Computed values

PBEsol run on half-Heusler BiFeNb finished: static dielectric constant = 46.2
r2SCAN run on NiCoSi2 (space group Pmn21), (001) plane strained biaxially by +2% finished: calculated band gap = 0.00 eV
WC run on PtSTe, sheet finished: calculated band gap = 0.00 eV
PET-MAD-S 1.6 (machine-learned potential) run on anti-CdI2-type Ta2C, (0001) plane strained biaxially by -1.5%, remaining dimensions unchanged finished: energy relative to the unstrained cell = 10.99 meV/atom, mean in-plane stress, positive in tension = -8.599 GPa